First-principles data

DFT-HSE06 run on HfSiO4 on Si(001), Si atom (bonded to 4 Si at 2.35 to 2.36 Å; 8.6 Å into the Si from the interface) in a stack (remark: one small model of the interface) finished: ground-state IAO charge of Si = 0.00 e
rev-vdW-DF2//r2SCAN+rVV10 run on non-crystalline HfO2 with 6.7 surface OH groups per square nanometer, reaction HfCl4 → HfCl3* + Cl* at a full inhibitor layer of benzenethiol (bound by PhSH + OH* → C6H5S* + H2O; 4.2 per nm²), less one molecule per cell,, 1.19 nm² of surface per supercell (remark: not checked against measurements; one patch of a glass that a learned potential made; the top may be a constrained point on the way into the layer) finished: transition-state energy relative to the separated reactants = -0.17 eV, barrier height measured from the adsorbed state = 0.81 eV, transition-state destabilization by the inhibitor (positive if raised), inhibited minus uninhibited surface at their respective best sites = 1.59 eV
PBEsol ΔSCF on HSE06 geometries run on amorphous Al2O3 on bixbyite In2O3(001), mean line of the regular In atoms inside the bixbyite In2O3 in a stack (remark: one small model of the interface) finished: difference of the In 3d binding energy from that of gaseous InCl3 (the solid's counted from the valence band maximum of bixbyite In2O3, and the gas's from the vacuum level) = -10.78 eV
r2SCAN-D4//rev-vdW-DF2 run on the sublimation 1/2 Ga2(hmds)2(Me)2(NH2)2(s) → GaC7H23N2Si2(g), molecular crystal, space group P21/c, 2 formula units per primitive cell (remark: the same calculation in rev-vdW-DF2 missed its lab check on differences between like compounds) finished: E_sub (no ZPE or thermal corrections) = 169.0 kJ/mol, molar enthalpy of sublimation at T = 298 K, taken as the electronic sublimation energy minus 2RT = 164.0 kJ/mol
LAK on r2SCAN geometries run on non-crystalline In–Ga–Zn oxide with [In]:[Ga]:[Zn] = 1:3:2, Ga atom (neighbours O at 1.81, 1.87, 1.88 and 1.88 Å; nearest metal Zn at 2.89 Å; 3.08 Å from the defect) at interstitial H (charge 0; as H on metal; nearest metals Zn at 1.9 Å, In at 2.2 Å, Ga at 2.2 Å, Ga at 3.1 Å and Ga at 3.3 Å) (remark: a learned potential made the glass; the structure isn't a minimum in HSE06; the isotropic part lacks core polarization; this form is never the stable one in HSE06) finished: ⁶⁹Ga isotropic hyperfine coupling constant = -32.1 MHz, gallium-69 principal hyperfine value of least magnitude = -31.1 MHz, intermediate-magnitude ⁶⁹Ga A-tensor principal component = -31.9 MHz, ⁶⁹Ga hyperfine coupling Azz (largest-magnitude principal value) = -33.3 MHz
vdW-DF2 run on Ti(NMe2)4 adsorbed on Ru(0001), with a quarter layer of O in hcp hollows (2×2), 0.99 intact molecules per nm² finished: shortest Ti-O bond length between adsorbate and surface = 2.02 angstrom
DFT-PBEsol run on wurtzite GaN with Y on 16.7% of the cation sites, (0001) film at -2% biaxial strain, one quasi-random Ga40Y8N48 cell, uniform polarization reversal through the layered hexagonal structure (remark: the same calculation in r2SCAN+rVV10 missed its lab check; real films switch at far lower fields) finished: intrinsic coercive field from max. dE/dP along the path, forward switching = 43.2 MV/cm, intrinsic coercive field for backward switching, from the steepest slope of the energy path = 41.6 MV/cm
r2SCAN+rVV10 run on MeNH2 adsorbed on Ir(111), with a quarter layer of O in fcc hollows (2×2), coverage 0.98 per nm², intact finished: distortion energy of the surface on adsorption = 0.11 eV, ΔE_def of the adsorbate = 0.03 eV, interaction energy of the deformed adsorbate and surface = -2.06 eV, nonlocal dispersion contribution to the adsorption energy = -0.33 eV
harmonic transition-state theory on r2SCAN+rVV10//rev-vdW-DF2 run on elementary step CHCHCHCCCH* → CHCHCHCC* + CH* over the Si termination of hexagonal MoSi2(10-11) (remark: the same calculation in rev-vdW-DF2 missed its lab check on barriers) finished: log10(kf/s⁻¹) at 200 °C = -2.4, log10(kf/s⁻¹) at 300 °C = 0.3, log10(kf/s⁻¹) at 400 °C = 2.3, log10 of the reverse rate constant in s⁻¹ at 300 °C, per site at unit coverages = -3.4
LAK on r2SCAN geometries run on amorphous Ga2O3, O atom (bonded to 3 Ga; 3.35 Å from the defect) at an O vacancy (charge 0; the missing O was bonded to 3 Ga; nearest metals Ga at 1.5 Å, Ga at 1.6 Å, Ga at 2.5 Å, Ga at 3.3 Å and Ga at 3.3 Å) (remark: such values missed their lab check; a learned potential made the glass) finished: C_Q(¹⁷O) = 5.79 MHz
optB88-vdW//rev-vdW-DF2 run on reaction cyclo[CCCHCHCH]* → CCHCHCHC* on Si-terminated C49-TiSi2(021) (axes a < c < b) (remark: the same calculation in rev-vdW-DF2 missed its lab check; a much lower path may exist) finished: forward activation barrier from the adsorbed reactant = 1.40 eV
CCSD(T)//ωB97X-D3(BJ) run on gas-phase silylation InCp + SiH4 → In(SiH3) + CpH (remark: not checked against measurements; its basis overbinds saddles with such heavy atoms, so the barrier is probably too low) finished: ΔH‡ (298 K, singlet path, vs. separated reactants) = 213.5 kJ/mol
RPBE//rev-vdW-DF2 run on MoO(NH)Cl*-to-MoO(HCl)N* conversion on Mo/N-terminated beta-Mo2N(001) (remark: this method puts whole depositions too far uphill) finished: reaction energy for separately adsorbed reactants and products = 1.97 eV
ωB97X-D3(BJ) run on gaseous Sb(NH2)⁻, doublet, anion of: amidoantimony finished: Hirshfeld charge of the antimony atom = -0.71 e, Hirshfeld fragment charge of the amide (NH2) ligand = -0.29 e, spin population (Hirshfeld) of the antimony atom = 0.90, Hirshfeld spin density on the amido ligand = 0.10
DFT-HSE06 run on silicon-I, Au substitutional neighboring a H interstitial, charge 0, spin 1, about Cs symmetry, nucleus: Si with 3 Si at 2.33 to 2.35 Å and 1 Au at 2.36 Å, 2.36 Å from the atom with the most spin (remark: the ground state is unsure; the isotropic part lacks core polarization) finished: ²⁹Si isotropic hyperfine coupling constant = -12.8 MHz, anisotropic part b of the silicon-29 hyperfine interaction (where A∥ = a + 2b) = -6.06 MHz
DFT-HSE06 run on zinc-blende SiGe in F-43m, substitutional B on the Ge site neighboring a H interstitial, chemically ordered alloy, most stable configuration at every charge state (remark: the pair may not be bound; a charge isn't stable at this strain; not checked against measurements) finished: charge transition level ε(0/-2) relative to the VBM at +2% biaxial strain in the (001) plane, most favorable defect orientation = 0.832 eV
HSE06 on r2SCAN geometries run on amorphous In-Ga oxide (In:Ga = 1:2), In atom (with a share of the trapped electrons; neighbours O at 2.12, 2.15, 2.18 and 2.62 Å; nearest metal In at 2.72 Å; 2.85 Å from the defect) at interstitial H (charge -1; as a hydroxyl; nearest metals Ga at 2.4 Å, In at 2.5 Å, In at 2.8 Å, Ga at 2.9 Å and Ga at 3.0 Å) (remark: such values missed their lab check, which had only other elements; a learned potential made the glass; it may ionize in a larger cell; metals trap two of the electrons, and in HSE06 such forms are almost never as stable as charge +1) finished: ¹¹⁵In C_Q = -296 MHz, η (EFG) = 0.41
PBEsol ΔSCF on HSE06 geometries run on all-amorphous ZrO2-on-Al2O3 stack, Zr atom (bonded to 6 O at 1.99 to 2.61 Å; 2.2 Å from the defect's centre; 0.6 Å into the amorphous ZrO2 from the interface) at an O vacancy (charge +2; 0.3 Å into the amorphous Al2O3 from the interface) in a stack (remark: atoms' shifts narrowly missed their lab check; one small model of the interface; includes a wider rearrangement of the stack; atoms move off their sites; the defect has rebonded away from its first site) finished: total minus initial-state Zr 3d BE shift, both measured from the mean line inside the amorphous ZrO2 with the defect absent = 0.15 eV
ωB97M-V/SMD//B3LYP-D4 run on transition state in the aqueous oxidation of the Ge-H bond of GeH2(GeH3)-H (a cluster model of germanium) by peracetic acid, 3 further explicit waters, etchant at 1 mol/L, one-step oxidation; at this point: Ge-O forms, H-O forms, Ge-H breaks, O-O breaks and 2 H transfers (remark: probably too high, as this functional overestimates saddles with a long O-O bond) finished: Ge-H Wiberg bond order (bond to the leaving group) = 0.67, IAO-derived charge of the germanium center = 0.33 e, IAO charge q(H) of the leaving atom = 0.01 e, Ge-O WBO (bond being formed) = 0.12
harmonic transition-state theory on rev-vdW-DF2 run on reaction Rh(cod)(Cp)* + O* → Rh(cyclo[CH2CH2CHCHCH2CHCHCH])(Cp)* + OH* on Rh(111) precovered with 7.6 O per nm², 1.57 nm² cell, cod: 1,5-cyclooctadiene (remark: this method missed its lab check on clean surfaces' barriers; the layer rearranges into a higher form than its reference, and a lower one may exist; the search may have missed a lower arrangement of the layer; may be too fast, as any rise to the separated fragments isn't counted) finished: base-10 logarithm of the per-site forward rate constant in s⁻¹ at 200 °C and unit coverages = 6.1, base-10 logarithm of the per-site forward rate constant in s⁻¹ at 300 °C and unit coverages = 7.4, base-10 logarithm of the per-site forward rate constant in s⁻¹ at 400 °C and unit coverages = 8.3
TASK on r2SCAN geometries run on carbon-doped GaAs (F-43m) with a dopant concentration of 3.4×10²⁰ atoms/cm³ (1.56% of the arsenic replaced), neutral dopants in a periodic supercell, undoped r2SCAN lattice parameters, without SOC (remark: not checked against measurements) finished: E(lowest split CBM level, doped) − E_CBM(undoped) = -0.092 eV, Bloch spectral weight of the lowest-lying level of the split CB edge = 87 %, energy shift on doping of the second-lowest component of the split conduction band minimum = 0.281 eV, unfolded spectral weight of the second-lowest component of the split conduction band minimum = 10 %
B2GP-PLYP-D3(BJ)//ωB97X-D3(BJ) run on gas-phase ion-pair formation e⁻ + Rh(C5Me5)(CO) → Rh(C5Me5)⁻ + CO⁺ + e⁻ (remark: not checked against measurements; a ground state's spin is unsure) finished: thermodynamic threshold energy at 0 K = 15.98 eV
r2SCAN + spin-orbit coupling + Boltzmann transport with a constant mean free path run on Al5Mo in R-3c, structure optimized with r2SCAN (remark: the same calculation in r2SCAN missed its lab check) finished: weak-field ordinary Hall coefficient at 295 K with the magnetic field along the a axis = -3.80 ×10⁻¹⁰ m³/C, ordinary weak-field Hall coefficient at 295 K with the field along the c axis (negative for electron-like carriers) = -3.64 ×10⁻¹⁰ m³/C, direction-averaged initial slope dρ_H/dB of the ordinary Hall resistivity at 295 K (negative if electron-like) = -3.75 ×10⁻¹⁰ m³/C
DFT-HSE06 run on GaN (wurtzite), Ca content 8.33% and Ti content 8.33% of cation sites, zero stress, one Ga40Ca4Ti4N48 special quasirandom structure (SQS) (remark: not checked against measurements) finished: thickness-mode electromechanical coupling coefficient kt² = 3.7 %